HSE06 hybrid DFT gives AgCs<sub>3</sub>Te<sub>2</sub> (R-3m) a computed smallest direct band-gap energy E<sub>g</sub>,dir of 3.02 eV.
HSE06 hybrid DFT predicts that ThBaS<sub>6</sub> (Pm-3) has a computed smallest direct band-gap energy E<sub>g</sub>,dir of 1.87 eV.
Measurements on La2Ti2O7 (monoclinic perovskite, P21) find a band gap of 3.8 eV. r2SCAN+U predicts that lanthanum dititanate (I4/mmm) has a computed smallest direct band-gap energy E<sub>g</sub>,dir of 2.98 eV.
r2SCANh gives MoYO<sub>4</sub> (P-1) a computed smallest direct band-gap energy E<sub>g</sub>,dir of 1.84 eV and a crystal density of 5.29 g/cm³.
HSE06 hybrid DFT gives NbCs<sub>2</sub>HO<sub>3</sub> (I4mm) a computed smallest direct band-gap energy E<sub>g</sub>,dir of 3.19 eV.
r2SCAN meta-GGA gives RbCoO2 (I-42d) a computed smallest direct band-gap energy E<sub>g</sub>,dir of 0.25 eV.
r2SCANh gives GaZnBS<sub>4</sub> (I-4) a computed smallest direct band-gap energy E<sub>g</sub>,dir of 3.71 eV and a crystal density of 3.63 g/cm³.
HSEsol predicts that Cs5PtCl3 (P-62m) has a computed smallest direct band-gap energy E<sub>g</sub>,dir of 2.52 eV, a crystal density of 4.27 g/cm³ and an energy above the lowest-energy combination of other phases of 141 meV atom⁻¹.